Formula & Case & Theory & Remark & Yttrium-89 principal hyperfine coupling closest to zero [MHz] & ⁸⁹Y principal hyperfine coupling constant (intermediate in magnitude) [MHz] & ⁸⁹Y HFC principal value (largest in magnitude) [MHz] \\
\hline
bixbyite Y$_{2}$O$_{3}$ & hafnium–aluminum complex (Hf$_{Y}$–Al$_{Y}$), charge 0, spin 1/2, on the Y site with 6 O at a mean 2.28 Å and the Y site with 6 O at a mean 2.28 Å, about C1 symmetry, nucleus: Y with 6 O at 2.24 to 2.38 Å, 3.79 Å from the atom with the most spin & HSE & hardly checked against measurements for such a metal; the orbital term is left out, and may be large; the isotropic part lacks core polarization & -14.1 & -14.9 & -21.3 \\